Relaxed structures from a DFT study of Co substituting for Ni at the coincidence interface of NiAl(110) with Si-terminated 3C-SiC(111)

They can include metastable forms and reference structures, such as a clean host or a free molecule. Learned potentials proposed many of the starting structures, and made any amorphous part.

A slab (Al60C56CoNi59Si56, net moment 2.8 μB), relaxed in r2SCAN with the first 48 atoms held:
232
Lattice="0 8.0993 0 -14.3177 0 0 0 0 33.24" pbc="T T F"
Si -14.271 0.016 14.029
Si -2.995 0.574 14.04
Si -0.983 2.911 14
Si -4.018 3.498 13.998
Si -13.252 5.197 14.044
Si -1.98 5.768 14.022
Si -5.034 6.35 14.031
Si -8.126 6.944 14.022
Si -6.059 1.154 14.105
Si -9.154 1.729 14.142
Si -12.248 2.318 14.051
Si -7.07 4.089 14.058
Si -10.185 4.643 14.057
Si -11.228 7.547 14.056
C -2.678 2.324 14.635
C -5.705 2.917 14.592
C -0.622 4.632 14.622
C -3.672 5.217 14.618
C -12.92 6.954 14.571
C -1.64 7.537 14.625
C -4.682 0.003 14.721
C -10.888 1.192 14.744
C -13.958 1.771 14.692
C -8.787 3.513 14.713
C -11.867 4.051 14.686
C -6.752 5.821 14.674
C -9.829 6.373 14.699
C -7.776 0.564 14.789
Al -10.721 2.905 16.445
Ni -0.546 0.825 16.458
Ni -3.714 1.017 16.47
Al -13.605 2.851 16.503
Al -2.242 3.004 16.506
Al -5.167 3.062 16.527
Ni -9.293 4.966 16.465
Al -13.447 6.874 16.506
Al -2.092 6.977 16.52
Al -7.948 3.015 16.563
Ni -12.108 4.766 16.646
Ni -0.666 4.854 16.634
Ni -3.642 5.084 16.633
Ni -6.503 5.178 16.638
Al -10.624 6.894 16.598
Al -7.863 7.052 16.592
Al -5.022 7.127 16.579
Ni -11.882 0.852 16.651
Ni -6.678 0.978 16.685
Ni -9.283 0.918 16.761
Co -2.702 2.325 5.022
Si -3.035 0.604 6.535
Si -6.108 1.14 6.493
Si -9.177 1.707 6.521
Si -12.241 2.28 6.521
Si -1.018 2.833 6.48
Si -4.063 3.396 6.497
Si -7.135 4.015 6.523
Si -10.19 4.599 6.525
Si -13.261 5.17 6.519
Si -2.027 5.731 6.472
Si -5.093 6.329 6.519
Si -8.153 6.919 6.516
Si -11.215 7.489 6.515
Si -14.282 8.07 6.488
C -7.803 0.561 7.114
C -10.874 1.132 7.123
C -13.943 1.71 7.1
C -5.77 2.87 7.124
C -8.831 3.447 7.134
C -11.89 4.025 7.117
C -0.647 4.592 7.077
C -3.73 5.167 7.075
C -6.79 5.764 7.112
C -9.847 6.344 7.123
C -12.917 6.918 7.104
C -1.681 7.496 7.055
C -4.731 8.08 7.076
C -2.694 2.301 7.244
Si -7.801 0.568 9.02
Si -10.87 1.141 9.025
Si -13.944 1.716 9.004
Si -5.763 2.875 9.026
Si -8.825 3.453 9.036
Si -11.889 4.032 9.023
Si -0.643 4.608 8.989
Si -3.716 5.185 8.992
Si -6.781 5.771 9.015
Si -9.845 6.352 9.025
Si -12.913 6.926 9.008
Si -1.668 7.505 8.986
Si -4.732 8.087 9.004
Si -2.693 2.303 9.065
C -12.57 0.569 9.631
C -1.322 1.139 9.63
C -4.403 1.721 9.649
C -13.594 3.458 9.618
C -2.341 4.054 9.625
C -5.413 4.623 9.625
C -8.479 5.202 9.642
C -11.543 5.779 9.636
C -0.297 6.355 9.604
C -3.367 6.932 9.603
C -6.432 7.515 9.625
C -9.499 8.097 9.646
C -7.461 2.303 9.66
C -10.524 2.88 9.657
Si -9.498 0.006 11.544
Si -12.573 0.575 11.528
Si -1.323 1.148 11.515
Si -4.398 1.728 11.539
Si -13.595 3.47 11.514
Si -2.338 4.061 11.507
Si -5.405 4.628 11.521
Si -8.473 5.2 11.536
Si -11.544 5.78 11.535
Si -0.291 6.362 11.513
Si -3.357 6.942 11.51
Si -6.423 7.524 11.527
Si -7.452 2.307 11.567
Si -10.52 2.886 11.56
C -14.272 0.015 12.133
C -3.024 0.583 12.139
C -0.979 2.896 12.114
C -4.033 3.479 12.11
C -13.24 5.203 12.129
C -1.988 5.798 12.12
C -5.058 6.377 12.133
C -8.128 6.953 12.146
C -6.093 1.148 12.185
C -9.154 1.736 12.215
C -12.231 2.316 12.158
C -7.105 4.06 12.154
C -10.17 4.632 12.162
C -11.192 7.531 12.158
Al -2.143 0.928 18.434
Ni -0.654 6.974 18.448
Al -13.559 0.883 18.499
Al -5.037 0.974 18.537
Ni -0.733 2.917 18.52
Ni -6.499 3.005 18.524
Ni -3.636 2.976 18.482
Al -2.147 4.974 18.55
Ni -12.107 6.943 18.514
Ni -3.558 7.025 18.525
Ni -12.141 2.877 18.553
Ni -9.327 2.939 18.552
Al -13.573 4.923 18.567
Al -10.7 4.936 18.57
Al -7.898 4.995 18.581
Al -5.032 5.015 18.582
Ni -9.274 7.006 18.613
Ni -6.45 7.057 18.613
Al -10.706 0.899 18.676
Al -7.891 0.951 18.698
Ni -3.56 0.908 20.509
Ni -0.723 0.934 20.487
Al -2.121 7.004 20.544
Ni -12.187 0.934 20.599
Ni -6.413 0.911 20.623
Al -13.615 2.937 20.573
Al -10.737 2.948 20.604
Al -4.999 2.949 20.59
Al -2.164 2.939 20.567
Al -7.863 2.957 20.617
Ni -12.173 4.961 20.572
Ni -9.303 4.974 20.583
Ni -6.429 4.979 20.589
Ni -3.564 4.976 20.593
Ni -0.719 4.965 20.574
Al -13.596 6.995 20.552
Al -10.742 6.986 20.614
Al -7.865 6.995 20.641
Al -4.987 7.004 20.595
Ni -9.303 0.92 20.69
Al -13.626 0.924 22.579
Al -10.76 0.922 22.631
Al -7.849 0.925 22.639
Al -4.974 0.924 22.607
Al -2.139 0.923 22.567
Ni -12.182 2.948 22.62
Ni -9.311 2.935 22.628
Ni -0.736 2.952 22.645
Al -13.602 4.972 22.591
Al -10.741 4.975 22.603
Al -7.868 4.966 22.609
Al -4.998 4.966 22.616
Al -2.137 4.971 22.607
Ni -12.188 7.007 22.622
Ni -6.42 6.993 22.646
Ni -3.557 6.989 22.62
Ni -0.712 6.991 22.594
Ni -6.398 2.938 22.654
Ni -3.559 2.955 22.683
Ni -9.308 7.008 22.654
Ni -12.188 0.92 24.623
Ni -9.31 0.918 24.631
Ni -6.423 0.936 24.625
Ni -3.554 0.901 24.61
Ni -0.715 0.941 24.595
Al -13.585 2.946 24.62
Al -10.741 2.948 24.629
Al -7.886 2.948 24.622
Ni -0.704 4.948 24.614
Ni -12.174 4.969 24.612
Ni -9.309 4.975 24.61
Ni -6.436 4.961 24.613
Ni -3.564 4.995 24.627
Al -13.609 6.994 24.625
Al -10.748 6.994 24.64
Al -7.865 6.995 24.648
Al -5.001 6.998 24.648
Al -2.121 6.995 24.633
Al -2.175 2.947 24.749
Al -4.96 2.948 24.75
Ni -9.329 2.943 26.546
Ni -6.539 2.948 26.541
Ni -0.605 2.947 26.545
Ni -12.171 6.995 26.547
Ni -9.316 6.999 26.549
Ni -0.665 6.992 26.548
Ni -12.145 2.942 26.55
Ni -6.471 7 26.557
Ni -3.559 6.994 26.573
Al -10.742 0.917 26.746
Al -5.034 0.909 26.69
Al -2.093 0.908 26.688
Al -10.736 4.974 26.741
Al -5.047 4.985 26.689
Al -2.095 4.983 26.688
Al -13.584 0.918 26.76
Al -7.888 0.92 26.756
Al -13.572 4.972 26.756
Al -7.895 4.974 26.751

A slab (Al60C56CoNi59Si56, net moment 14.8 μB), relaxed in r2SCAN with the first 48 atoms held:
232
Lattice="0 8.0993 0 -14.3177 0 0 0 0 33.24" pbc="T T F"
Si -14.271 0.016 14.029
Si -2.995 0.574 14.04
Si -0.983 2.911 14
Si -4.018 3.498 13.998
Si -13.252 5.197 14.044
Si -1.98 5.768 14.022
Si -5.034 6.35 14.031
Si -8.126 6.944 14.022
Si -6.059 1.154 14.105
Si -9.154 1.729 14.142
Si -12.248 2.318 14.051
Si -7.07 4.089 14.058
Si -10.185 4.643 14.057
Si -11.228 7.547 14.056
C -2.678 2.324 14.635
C -5.705 2.917 14.592
C -0.622 4.632 14.622
C -3.672 5.217 14.618
C -12.92 6.954 14.571
C -1.64 7.537 14.625
C -4.682 0.003 14.721
C -10.888 1.192 14.744
C -13.958 1.771 14.692
C -8.787 3.513 14.713
C -11.867 4.051 14.686
C -6.752 5.821 14.674
C -9.829 6.373 14.699
C -7.776 0.564 14.789
Al -10.721 2.905 16.445
Ni -0.546 0.825 16.458
Ni -3.714 1.017 16.47
Al -13.605 2.851 16.503
Al -2.242 3.004 16.506
Al -5.167 3.062 16.527
Ni -9.293 4.966 16.465
Al -13.447 6.874 16.506
Al -2.092 6.977 16.52
Al -7.948 3.015 16.563
Ni -12.108 4.766 16.646
Ni -0.666 4.854 16.634
Ni -3.642 5.084 16.633
Ni -6.503 5.178 16.638
Al -10.624 6.894 16.598
Al -7.863 7.052 16.592
Al -5.022 7.127 16.579
Ni -11.882 0.852 16.651
Ni -6.678 0.978 16.685
Ni -9.283 0.918 16.761
Si -3.043 0.544 6.5
Si -6.114 1.128 6.512
Si -9.175 1.709 6.521
Si -12.237 2.284 6.515
Si -0.993 2.858 6.503
Si -4.07 3.438 6.506
Si -7.136 4.019 6.519
Si -10.193 4.599 6.524
Si -13.256 5.174 6.51
Si -2.016 5.751 6.498
Si -5.091 6.333 6.503
Si -8.154 6.916 6.517
Si -11.215 7.493 6.516
Si -14.284 8.065 6.504
C -7.809 0.558 7.125
C -10.873 1.136 7.125
C -13.941 1.709 7.106
C -2.697 2.289 7.099
C -5.767 2.87 7.119
C -8.83 3.449 7.134
C -11.892 4.026 7.123
C -0.644 4.603 7.098
C -3.719 5.183 7.098
C -6.787 5.764 7.114
C -9.85 6.344 7.125
C -12.915 6.918 7.112
C -1.67 7.495 7.097
C -4.743 8.076 7.104
Si -7.803 0.566 9.028
Si -10.869 1.142 9.027
Si -13.94 1.716 9.009
Si -2.695 2.296 9.003
Si -5.763 2.876 9.024
Si -8.824 3.454 9.037
Si -11.888 4.032 9.027
Si -0.64 4.611 9.002
Si -3.714 5.191 9.002
Si -6.781 5.771 9.017
Si -9.845 6.351 9.027
Si -12.912 6.924 9.015
Si -1.667 7.501 9.002
Si -4.737 8.082 9.009
C -12.569 0.569 9.634
C -1.327 1.146 9.613
C -4.396 1.723 9.628
C -13.592 3.458 9.622
C -2.342 4.041 9.605
C -5.414 4.623 9.625
C -8.479 5.202 9.642
C -11.542 5.778 9.64
C -0.294 6.355 9.62
C -3.367 6.933 9.616
C -6.436 7.513 9.634
C -9.501 8.096 9.649
C -7.46 2.304 9.659
C -10.522 2.881 9.658
Si -9.499 0.006 11.547
Si -12.573 0.575 11.53
Si -1.327 1.154 11.508
Si -4.392 1.73 11.529
Si -13.593 3.47 11.517
Si -2.339 4.053 11.498
Si -5.406 4.628 11.521
Si -8.472 5.2 11.536
Si -11.544 5.78 11.538
Si -0.29 6.361 11.52
Si -3.358 6.941 11.515
Si -6.425 7.523 11.53
Si -7.451 2.308 11.567
Si -10.519 2.886 11.561
C -14.276 0.018 12.13
C -3.024 0.584 12.137
C -0.978 2.897 12.111
C -4.033 3.479 12.106
C -13.238 5.202 12.132
C -1.989 5.793 12.116
C -5.059 6.376 12.135
C -8.129 6.953 12.147
C -6.089 1.149 12.18
C -9.153 1.736 12.214
C -12.23 2.316 12.158
C -7.105 4.06 12.154
C -10.169 4.632 12.162
C -11.192 7.531 12.16
Al -2.14 0.928 18.433
Ni -0.651 6.974 18.45
Al -13.555 0.882 18.5
Al -5.04 0.973 18.535
Ni -0.726 2.916 18.514
Ni -6.505 3.005 18.52
Ni -3.637 2.977 18.471
Al -2.143 4.975 18.548
Ni -12.104 6.944 18.514
Ni -3.558 7.025 18.528
Ni -12.136 2.877 18.554
Ni -9.331 2.94 18.551
Al -13.569 4.925 18.569
Al -10.702 4.937 18.572
Al -7.902 4.996 18.58
Al -5.036 5.017 18.581
Ni -9.277 7.005 18.614
Ni -6.454 7.058 18.615
Al -10.704 0.9 18.681
Al -7.896 0.951 18.701
Ni -3.559 0.917 20.5
Ni -0.717 0.934 20.489
Al -2.153 2.941 20.546
Al -2.122 7.005 20.548
Ni -12.188 0.935 20.606
Ni -6.417 0.91 20.624
Al -13.607 2.94 20.57
Al -10.738 2.948 20.614
Al -7.873 2.958 20.612
Al -5.01 2.951 20.568
Ni -12.168 4.964 20.581
Ni -9.307 4.978 20.584
Ni -6.439 4.983 20.591
Ni -3.564 4.973 20.581
Ni -0.713 4.969 20.575
Al -13.595 6.996 20.558
Al -10.744 6.989 20.62
Al -7.867 6.997 20.645
Al -4.985 7.006 20.596
Ni -9.306 0.92 20.713
Al -13.626 0.923 22.59
Al -10.762 0.925 22.645
Al -4.974 0.923 22.599
Al -2.139 0.923 22.56
Ni -12.189 2.946 22.636
Ni -9.305 2.936 22.641
Ni -6.416 2.935 22.623
Ni -3.561 2.953 22.609
Ni -0.718 2.953 22.62
Al -13.601 4.976 22.599
Al -10.739 4.974 22.617
Al -7.871 4.969 22.62
Al -4.999 4.968 22.605
Al -2.138 4.972 22.601
Ni -12.192 7.012 22.628
Ni -3.558 6.99 22.627
Ni -0.717 6.993 22.607
Al -7.847 0.923 22.651
Ni -9.308 7.01 22.657
Ni -6.414 6.998 22.653
Ni -12.186 0.924 24.634
Ni -9.305 0.921 24.64
Ni -6.419 0.92 24.637
Ni -3.556 0.923 24.607
Ni -0.723 0.925 24.605
Al -13.608 2.946 24.646
Al -4.996 2.948 24.638
Al -7.865 2.953 24.649
Al -2.144 2.952 24.636
Ni -12.173 4.967 24.62
Co -9.304 4.972 24.614
Ni -6.432 4.979 24.62
Ni -3.577 4.976 24.621
Ni -0.702 4.966 24.621
Al -13.607 6.996 24.64
Al -2.135 6.993 24.638
Al -10.737 2.952 24.654
Al -10.744 6.991 24.655
Al -7.869 6.992 24.662
Al -4.991 6.999 24.652
Ni -12.178 2.939 26.562
Ni -9.299 2.943 26.562
Ni -6.425 2.944 26.556
Ni -0.719 2.948 26.558
Ni -3.571 2.95 26.553
Ni -12.18 7.001 26.562
Ni -9.309 7 26.568
Ni -6.424 7.005 26.567
Ni -3.561 6.997 26.561
Ni -0.711 6.995 26.556
Al -13.611 0.922 26.749
Al -4.991 0.924 26.747
Al -2.141 0.923 26.743
Al -13.597 4.971 26.744
Al -10.733 4.97 26.726
Al -7.872 4.972 26.724
Al -5.004 4.973 26.742
Al -2.141 4.972 26.738
Al -10.739 0.923 26.759
Al -7.867 0.923 26.758

A slab (Al60C56CoNi59Si56, net moment 14.8 μB), relaxed in r2SCAN with the first 48 atoms held:
232
Lattice="0 8.0993 0 -14.3177 0 0 0 0 33.24" pbc="T T F"
Si -14.271 0.016 14.029
Si -2.995 0.574 14.04
Si -0.983 2.911 14
Si -4.018 3.498 13.998
Si -13.252 5.197 14.044
Si -1.98 5.768 14.022
Si -5.034 6.35 14.031
Si -8.126 6.944 14.022
Si -6.059 1.154 14.105
Si -9.154 1.729 14.142
Si -12.248 2.318 14.051
Si -7.07 4.089 14.058
Si -10.185 4.643 14.057
Si -11.228 7.547 14.056
C -2.678 2.324 14.635
C -5.705 2.917 14.592
C -0.622 4.632 14.622
C -3.672 5.217 14.618
C -12.92 6.954 14.571
C -1.64 7.537 14.625
C -4.682 0.003 14.721
C -10.888 1.192 14.744
C -13.958 1.771 14.692
C -8.787 3.513 14.713
C -11.867 4.051 14.686
C -6.752 5.821 14.674
C -9.829 6.373 14.699
C -7.776 0.564 14.789
Al -10.721 2.905 16.445
Ni -0.546 0.825 16.458
Ni -3.714 1.017 16.47
Al -13.605 2.851 16.503
Al -2.242 3.004 16.506
Al -5.167 3.062 16.527
Ni -9.293 4.966 16.465
Al -13.447 6.874 16.506
Al -2.092 6.977 16.52
Al -7.948 3.015 16.563
Ni -12.108 4.766 16.646
Ni -0.666 4.854 16.634
Ni -3.642 5.084 16.633
Ni -6.503 5.178 16.638
Al -10.624 6.894 16.598
Al -7.863 7.052 16.592
Al -5.022 7.127 16.579
Ni -11.882 0.852 16.651
Ni -6.678 0.978 16.685
Ni -9.283 0.918 16.761
Si -3.043 0.544 6.5
Si -6.114 1.128 6.512
Si -9.175 1.709 6.521
Si -12.237 2.284 6.515
Si -0.993 2.858 6.503
Si -4.07 3.438 6.506
Si -7.136 4.019 6.519
Si -10.193 4.599 6.524
Si -13.256 5.174 6.51
Si -2.016 5.751 6.498
Si -5.091 6.333 6.503
Si -8.154 6.916 6.517
Si -11.215 7.493 6.516
Si -14.284 8.065 6.504
C -7.809 0.559 7.125
C -10.873 1.136 7.125
C -13.941 1.709 7.106
C -2.697 2.289 7.099
C -5.767 2.87 7.119
C -8.83 3.449 7.134
C -11.892 4.026 7.123
C -0.644 4.603 7.098
C -3.719 5.183 7.098
C -6.787 5.764 7.114
C -9.85 6.344 7.125
C -12.915 6.918 7.112
C -1.67 7.495 7.097
C -4.743 8.076 7.104
Si -7.803 0.566 9.028
Si -10.869 1.142 9.027
Si -13.94 1.716 9.009
Si -2.695 2.296 9.003
Si -5.763 2.876 9.024
Si -8.824 3.454 9.037
Si -11.888 4.032 9.027
Si -0.64 4.611 9.002
Si -3.714 5.191 9.002
Si -6.781 5.772 9.017
Si -9.845 6.351 9.027
Si -12.912 6.924 9.015
Si -1.667 7.501 9.002
Si -4.737 8.082 9.008
C -12.569 0.569 9.634
C -1.327 1.146 9.613
C -4.396 1.723 9.628
C -13.592 3.458 9.622
C -2.342 4.041 9.605
C -5.414 4.623 9.625
C -8.479 5.202 9.642
C -11.542 5.778 9.64
C -0.294 6.355 9.62
C -3.367 6.934 9.616
C -6.436 7.514 9.634
C -9.501 8.096 9.649
C -7.46 2.304 9.659
C -10.522 2.881 9.658
Si -9.499 0.006 11.547
Si -12.573 0.575 11.53
Si -1.327 1.154 11.508
Si -4.392 1.73 11.529
Si -13.593 3.47 11.517
Si -2.339 4.053 11.498
Si -5.406 4.628 11.521
Si -8.472 5.2 11.536
Si -11.544 5.78 11.538
Si -0.29 6.361 11.52
Si -3.358 6.941 11.515
Si -6.425 7.523 11.53
Si -7.451 2.308 11.567
Si -10.519 2.886 11.561
C -14.276 0.018 12.13
C -3.024 0.584 12.137
C -0.978 2.897 12.111
C -4.033 3.479 12.106
C -13.238 5.202 12.132
C -1.989 5.793 12.116
C -5.059 6.376 12.135
C -8.129 6.953 12.147
C -6.089 1.149 12.18
C -9.153 1.736 12.214
C -12.23 2.316 12.158
C -7.105 4.06 12.154
C -10.169 4.632 12.162
C -11.192 7.531 12.16
Al -2.141 0.928 18.434
Ni -0.652 6.974 18.45
Al -13.556 0.882 18.5
Al -5.04 0.973 18.536
Ni -0.727 2.916 18.514
Ni -6.504 3.005 18.52
Ni -3.637 2.977 18.471
Al -2.144 4.975 18.548
Ni -12.105 6.944 18.513
Ni -3.558 7.025 18.528
Ni -12.137 2.877 18.555
Ni -9.331 2.939 18.552
Al -13.57 4.924 18.568
Al -10.701 4.937 18.573
Al -7.902 4.995 18.582
Al -5.035 5.017 18.581
Ni -9.276 7.006 18.614
Ni -6.453 7.057 18.615
Al -10.706 0.899 18.678
Al -7.894 0.951 18.699
Ni -3.56 0.917 20.502
Ni -0.717 0.933 20.489
Al -2.153 2.94 20.546
Al -2.124 7.005 20.55
Ni -12.185 0.934 20.605
Ni -6.419 0.908 20.625
Al -13.608 2.938 20.572
Al -10.737 2.948 20.615
Al -5.011 2.95 20.569
Al -7.871 2.958 20.615
Ni -12.171 4.963 20.577
Ni -9.306 4.977 20.589
Ni -6.435 4.983 20.59
Ni -3.565 4.972 20.582
Ni -0.714 4.969 20.575
Al -13.595 6.996 20.557
Al -10.743 6.987 20.619
Al -7.868 6.996 20.646
Al -4.985 7.006 20.599
Ni -9.306 0.92 20.696
Al -13.625 0.923 22.587
Al -10.76 0.924 22.641
Al -7.851 0.923 22.647
Al -4.975 0.922 22.6
Al -2.138 0.921 22.56
Ni -12.188 2.948 22.639
Ni -9.305 2.935 22.646
Ni -6.414 2.937 22.635
Ni -3.561 2.952 22.605
Ni -0.723 2.952 22.627
Al -13.601 4.974 22.598
Al -10.741 4.972 22.613
Al -7.869 4.967 22.617
Al -4.999 4.968 22.607
Al -2.138 4.972 22.598
Ni -12.187 7.007 22.628
Ni -3.558 6.988 22.641
Ni -0.714 6.99 22.605
Ni -9.31 7.008 22.66
Ni -6.42 6.993 22.656
Ni -12.191 0.923 24.629
Ni -9.306 0.919 24.64
Ni -6.418 0.917 24.633
Ni -3.556 0.922 24.602
Ni -0.719 0.922 24.602
Al -13.608 2.945 24.646
Al -7.864 2.949 24.648
Al -2.146 2.946 24.65
Ni -12.178 4.966 24.619
Ni -9.306 4.972 24.617
Ni -6.431 4.977 24.62
Ni -3.564 4.973 24.616
Ni -0.711 4.965 24.62
Al -13.607 6.994 24.637
Al -2.135 6.995 24.641
Al -10.742 2.948 24.651
Al -4.992 2.947 24.653
Al -10.749 6.993 24.652
Al -7.867 6.994 24.659
Al -4.989 6.996 24.657
Ni -12.172 2.942 26.564
Ni -9.305 2.942 26.559
Ni -6.45 2.947 26.562
Co -3.569 2.948 26.594
Ni -0.698 2.947 26.566
Ni -12.179 6.995 26.558
Ni -9.31 6.999 26.56
Ni -6.432 6.999 26.561
Ni -3.559 6.995 26.567
Ni -0.706 6.993 26.553
Al -10.744 0.919 26.748
Al -7.867 0.92 26.749
Al -4.995 0.92 26.743
Al -2.135 0.919 26.74
Al -13.596 4.971 26.747
Al -10.737 4.971 26.742
Al -7.874 4.973 26.744
Al -5.006 4.974 26.74
Al -2.137 4.972 26.741
Al -13.607 0.919 26.751

A slab (Al60C56CoNi59Si56, net moment 12.6 μB), relaxed in r2SCAN with the first 48 atoms held:
232
Lattice="0 8.0993 0 -14.3177 0 0 0 0 33.24" pbc="T T F"
Si -14.271 0.016 14.029
Si -2.995 0.574 14.04
Si -0.983 2.911 14
Si -4.018 3.498 13.998
Si -13.252 5.197 14.044
Si -1.98 5.768 14.022
Si -5.034 6.35 14.031
Si -8.126 6.944 14.022
Si -6.059 1.154 14.105
Si -9.154 1.729 14.142
Si -12.248 2.318 14.051
Si -7.07 4.089 14.058
Si -10.185 4.643 14.057
Si -11.228 7.547 14.056
C -2.678 2.324 14.635
C -5.705 2.917 14.592
C -0.622 4.632 14.622
C -3.672 5.217 14.618
C -12.92 6.954 14.571
C -1.64 7.537 14.625
C -4.682 0.003 14.721
C -10.888 1.192 14.744
C -13.958 1.771 14.692
C -8.787 3.513 14.713
C -11.867 4.051 14.686
C -6.752 5.821 14.674
C -9.829 6.373 14.699
C -7.776 0.564 14.789
Al -10.721 2.905 16.445
Ni -0.546 0.825 16.458
Ni -3.714 1.017 16.47
Al -13.605 2.851 16.503
Al -2.242 3.004 16.506
Al -5.167 3.062 16.527
Ni -9.293 4.966 16.465
Al -13.447 6.874 16.506
Al -2.092 6.977 16.52
Al -7.948 3.015 16.563
Ni -12.108 4.766 16.646
Ni -0.666 4.854 16.634
Ni -3.642 5.084 16.633
Ni -6.503 5.178 16.638
Al -10.624 6.894 16.598
Al -7.863 7.052 16.592
Al -5.022 7.127 16.579
Ni -11.882 0.852 16.651
Ni -6.678 0.978 16.685
Ni -9.283 0.918 16.761
Co -2.694 2.317 5.023
Si -3.034 0.607 6.533
Si -6.12 1.133 6.496
Si -9.176 1.708 6.522
Si -12.24 2.28 6.519
Si -1.015 2.833 6.48
Si -4.06 3.397 6.49
Si -7.136 4.016 6.522
Si -10.194 4.598 6.526
Si -13.259 5.172 6.515
Si -2.018 5.735 6.488
Si -5.091 6.33 6.507
Si -8.157 6.917 6.516
Si -11.216 7.492 6.517
Si -14.28 8.07 6.488
C -7.809 0.557 7.123
C -10.872 1.134 7.125
C -13.941 1.709 7.102
C -5.77 2.868 7.114
C -8.831 3.448 7.134
C -11.892 4.024 7.121
C -0.644 4.591 7.082
C -3.726 5.167 7.073
C -6.788 5.765 7.111
C -9.851 6.343 7.124
C -12.918 6.918 7.106
C -1.682 7.498 7.054
C -4.733 8.082 7.072
C -2.692 2.302 7.243
Si -7.803 0.567 9.025
Si -10.87 1.142 9.028
Si -13.943 1.715 9.005
Si -5.761 2.874 9.021
Si -8.824 3.453 9.037
Si -11.89 4.031 9.026
Si -0.643 4.606 8.992
Si -3.715 5.184 8.989
Si -6.781 5.771 9.015
Si -9.846 6.351 9.027
Si -12.914 6.926 9.011
Si -1.671 7.506 8.987
Si -4.732 8.088 9
Si -2.692 2.303 9.062
C -12.57 0.569 9.632
C -1.322 1.139 9.63
C -4.402 1.721 9.647
C -13.593 3.457 9.62
C -2.341 4.054 9.625
C -5.414 4.622 9.621
C -8.479 5.202 9.641
C -11.544 5.778 9.637
C -0.298 6.355 9.605
C -3.369 6.932 9.601
C -6.432 7.515 9.625
C -9.5 8.096 9.649
C -7.46 2.303 9.658
C -10.523 2.881 9.658
Si -9.499 0.006 11.546
Si -12.573 0.575 11.529
Si -1.323 1.149 11.515
Si -4.398 1.728 11.537
Si -13.594 3.47 11.515
Si -2.338 4.061 11.507
Si -5.405 4.627 11.519
Si -8.472 5.2 11.536
Si -11.545 5.78 11.536
Si -0.292 6.363 11.514
Si -3.358 6.942 11.509
Si -6.423 7.523 11.527
Si -7.452 2.308 11.566
Si -10.519 2.886 11.561
C -14.273 0.015 12.133
C -3.025 0.583 12.139
C -0.979 2.896 12.114
C -4.033 3.479 12.109
C -13.24 5.203 12.129
C -1.989 5.799 12.119
C -5.059 6.376 12.132
C -8.128 6.953 12.146
C -6.093 1.148 12.185
C -9.154 1.736 12.214
C -12.231 2.316 12.158
C -7.105 4.06 12.153
C -10.17 4.632 12.161
C -11.192 7.53 12.159
Al -2.143 0.928 18.434
Ni -0.654 6.974 18.448
Al -13.559 0.883 18.499
Al -5.037 0.974 18.537
Ni -0.733 2.917 18.52
Ni -6.499 3.005 18.524
Ni -3.635 2.976 18.482
Al -2.147 4.974 18.55
Ni -12.107 6.943 18.514
Ni -3.558 7.025 18.524
Ni -12.14 2.877 18.553
Ni -9.327 2.939 18.552
Al -13.573 4.923 18.567
Al -10.7 4.936 18.57
Al -7.898 4.995 18.581
Al -5.032 5.015 18.582
Ni -9.274 7.006 18.613
Ni -6.45 7.057 18.612
Al -10.705 0.899 18.676
Al -7.891 0.951 18.698
Ni -3.56 0.908 20.508
Ni -0.723 0.935 20.487
Al -2.121 7.004 20.544
Ni -12.187 0.934 20.599
Ni -6.413 0.911 20.623
Al -13.615 2.937 20.573
Al -10.736 2.948 20.604
Al -4.999 2.949 20.59
Al -2.163 2.939 20.567
Al -7.862 2.957 20.617
Ni -12.173 4.961 20.571
Ni -9.303 4.974 20.583
Ni -6.429 4.979 20.589
Ni -3.564 4.976 20.593
Ni -0.719 4.965 20.574
Al -13.596 6.995 20.552
Al -10.742 6.986 20.614
Al -7.865 6.995 20.641
Al -4.987 7.004 20.595
Ni -9.303 0.92 20.69
Al -13.626 0.924 22.579
Al -10.76 0.922 22.631
Al -7.849 0.925 22.639
Al -4.974 0.924 22.606
Al -2.138 0.923 22.567
Ni -12.182 2.948 22.62
Ni -9.311 2.935 22.628
Ni -0.736 2.952 22.645
Al -13.602 4.972 22.591
Al -10.741 4.975 22.603
Al -7.868 4.966 22.609
Al -4.997 4.966 22.616
Al -2.137 4.971 22.607
Ni -12.188 7.007 22.622
Ni -6.42 6.993 22.646
Ni -3.557 6.989 22.62
Ni -0.712 6.991 22.595
Ni -6.398 2.938 22.653
Ni -3.558 2.955 22.683
Ni -9.308 7.008 22.654
Ni -12.187 0.92 24.623
Ni -9.309 0.918 24.631
Ni -6.423 0.936 24.625
Ni -3.554 0.901 24.61
Ni -0.714 0.941 24.595
Al -13.584 2.946 24.62
Al -10.741 2.948 24.629
Al -7.886 2.948 24.622
Ni -0.703 4.948 24.614
Ni -12.174 4.969 24.612
Ni -9.309 4.975 24.61
Ni -6.436 4.961 24.613
Ni -3.564 4.995 24.627
Al -13.608 6.994 24.625
Al -10.748 6.994 24.64
Al -7.864 6.995 24.648
Al -5.001 6.998 24.648
Al -2.121 6.995 24.633
Al -2.175 2.947 24.749
Al -4.96 2.948 24.75
Ni -9.329 2.942 26.546
Ni -6.539 2.948 26.541
Ni -0.604 2.947 26.545
Ni -12.171 6.995 26.547
Ni -9.315 6.999 26.55
Ni -0.665 6.992 26.548
Ni -12.145 2.942 26.55
Ni -6.471 7 26.557
Ni -3.559 6.994 26.573
Al -10.741 0.917 26.746
Al -5.034 0.909 26.689
Al -2.092 0.908 26.689
Al -10.736 4.974 26.741
Al -5.047 4.985 26.689
Al -2.095 4.983 26.688
Al -13.584 0.918 26.76
Al -7.888 0.92 26.756
Al -13.572 4.971 26.756
Al -7.894 4.974 26.751
